| formula | case | functional | remark | thermochemical threshold energy at 0 K [eV] |
|---|---|---|---|---|
| gas-phase dissociative ionization e⁻ + FeCpMe(CO)2 → FeCpMe(CO) + CO⁺ + 2 e⁻ | - | B2GP-PLYP-D3(BJ)//ωB97X-D3(BJ) | not checked against measurements | 16.17 |
| gas-phase dissociative ionization e⁻ + Me2NNH2 → NMe2⁺ (rearranged) + NH2 + 2 e⁻ | parent molecule: 1,1-dimethylhydrazine | ωB97M-V//ωB97X-D3(BJ) | - | 8.35 |
| gas-phase dissociative ionization e⁻ + SiCl2(NMe2)2 → SiCl2(NMe2) + NMe2⁺ (rearranged) + 2 e⁻ | - | ωB97M-V//ωB97X-D3(BJ) | not checked against measurements | 10.00 |
| gas-phase dissociative ionization e⁻ + ZnEt2(OH2) → ZnEt2⁺ + H2O + 2 e⁻ | - | CCSD(T)//ωB97X-D3(BJ) | not checked against measurements | 8.46 |
| gas-phase ion-pair formation e⁻ + LaCl2(NMe2) → LaCl2⁻ + NMe2⁺ (rearranged) + e⁻ | - | ωB97M-V//ωB97X-D3(BJ) | not checked against measurements | 8.25 |
| the gas-phase dissociative electron attachment e⁻ + Cu(acac)(thf) → Cu(thf) + acac⁻ | acac: acetylacetonato, thf: tetrahydrofuran | PBE0-D3(BJ)//ωB97X-D3(BJ) | not checked against measurements | 1.14 |
| the gas-phase dissociative ionization e⁻ + SbH2(SMe) → SbH2 + SMe⁺ (rearranged) + 2 e⁻ | - | CCSD(T)//ωB97X-D3(BJ) | not checked against measurements | 10.21 |
| the gas-phase ion-pair formation e⁻ + SnCl3(NiPr2) → SnCl3⁻ + NiPr2⁺ (rearranged) + e⁻ | - | r2SCAN-D4//ωB97X-D3(BJ) | not checked against measurements | 2.96 |